DFT results

[r2SCAN] AuFe₂Ni₆ [C2/m]: mean Bader charge (Fe) = 0.58 e, mean Bader charge (Ni) = -0.07 e, mean Bader charge (Au) = -0.73 e
[r2SCAN] Ir2NbGa [P4/mmm]: mean Bader charge (Ir) = -1.07 e, mean Bader charge (Nb) = 1.33 e, mean Bader charge (Ga) = 0.80 e
[r2SCAN] Sr2Mg2Au [C2/c]: mean Bader charge (Sr) = 1.21 e, mean Bader charge (Mg) = 0.27 e, mean Bader charge (Au) = -2.96 e
[r2SCAN] AgO₆PtSr₃ [R3̄c]: mean Bader charge (Ag) = 0.67 e, mean Bader charge (Sr) = 1.60 e, mean Bader charge (Pt) = 1.59 e, mean Bader charge (O) = -1.18 e
[r2SCAN+rVV10] CsI₁₄MnZr₆ [Cmce]: mean Bader charge (Cs) = 0.84 e, mean Bader charge (Mn) = -2.12 e, mean Bader charge (Zr) = 1.62 e, mean Bader charge (I) = -0.60 e
[r2SCAN] TlCu2O2(SeO4)2 [C2/m]: mean Bader charge (Tl) = 0.90 e, mean Bader charge (Cu) = 1.43 e, mean Bader charge (Se) = 2.92 e, mean Bader charge (O) = -0.96 e
[r2SCAN] ordered Hf₀.₅Zr₀.₅N [R3̄m]: mean Bader charge (Hf) = 2.12 e, mean Bader charge (Zr) = 1.88 e, mean Bader charge (N) = -2.00 e
[r2SCAN] InLa₈Zn₂ [C2/m]: mean Bader charge (La) = 0.61 e, mean Bader charge (Zn) = -1.59 e, mean Bader charge (In) = -1.72 e
[r2SCAN] Ir₆ScSi₄ [P6̄m2]: mean Bader charge (Sc) = 1.74 e, mean Bader charge (Ir) = -1.17 e, mean Bader charge (Si) = 1.32 e
[r2SCAN] Au₃ScZn₂ [P3̄m1]: mean Bader charge (Sc) = 1.68 e, mean Bader charge (Au) = -0.89 e, mean Bader charge (Zn) = 0.50 e
[r2SCAN] CoIr₃K₄S₈ [R3̄m]: mean Bader charge (K) = 0.79 e, mean Bader charge (Co) = 0.82 e, mean Bader charge (Ir) = 0.56 e, mean Bader charge (S) = -0.71 e
[r2SCAN+U] O₄TaV [C2/m]: mean Bader charge (Ta) = 2.99 e, mean Bader charge (V) = 2.01 e, mean Bader charge (O) = -1.25 e
[r2SCAN] Sr4Th3ZrN8 [R-3m]: mean Bader charge (Sr) = 1.43 e, mean Bader charge (Th) = 2.33 e, mean Bader charge (Zr) = 2.29 e, mean Bader charge (N) = -1.88 e
[r2SCAN+rVV10] BaBi3 [Pm-3m]: mean Bader charge (Ba) = 1.18 e, mean Bader charge (Bi) = -0.39 e
[r2SCAN+U+rVV10] hohmannite (Fe₂O(SO₄)₂·8H₂O): mean Bader charge (Fe) = 2.01 e, mean Bader charge (H) = 0.64 e, mean Bader charge (S) = 4.10 e, mean Bader charge (O) = -1.32 e
[r2SCAN] GaO₆RuSb [P4₂nm]: mean Bader charge (Ga) = 2.05 e, mean Bader charge (Ru) = 1.95 e, mean Bader charge (Sb) = 3.05 e, mean Bader charge (O) = -1.18 e
[r2SCAN] IrO₆RhYb₂ [C2/m]: mean Bader charge (Yb) = 2.03 e, mean Bader charge (Rh) = 1.30 e, mean Bader charge (Ir) = 1.50 e, mean Bader charge (O) = -1.14 e
[r2SCAN] Ca₃Ga₃Rh [C2/m]: mean Bader charge (Ca) = 1.34 e, mean Bader charge (Rh) = -1.24 e, mean Bader charge (Ga) = -0.93 e
[r2SCAN] Li₂Nb₄O₁₃Sr₂ [I4/mmm]: mean Bader charge (Li) = 0.91 e, mean Bader charge (Sr) = 1.64 e, mean Bader charge (Nb) = 2.90 e, mean Bader charge (O) = -1.29 e
[r2SCAN] La2Co5Ga4 [Fmmm]: mean Bader charge (La) = 1.49 e, mean Bader charge (Co) = -0.42 e, mean Bader charge (Ga) = -0.23 e
[r2SCAN] O₃Rb [P2₁]: mean Bader charge (Rb) = 0.89 e, mean Bader charge (O) = -0.30 e
[r2SCAN+rVV10] Ca₃SnTe₄ [P4/mmm]: mean Bader charge (Ca) = 1.47 e, mean Bader charge (Sn) = 0.73 e, mean Bader charge (Te) = -1.29 e
[r2SCAN] RhSi₃Y₂ [Fmmm]: mean Bader charge (Y) = 1.75 e, mean Bader charge (Rh) = -1.59 e, mean Bader charge (Si) = -0.64 e
[r2SCAN+rVV10] C₁₆H₁₈Cl₂O₂Sn [P1̄]: mean Bader charge (Sn) = 1.84 e, mean Bader charge (H) = 0.06 e, mean Bader charge (C) = 0.05 e, mean Bader charge (O) = -1.18 e, mean Bader charge (Cl) = -0.65 e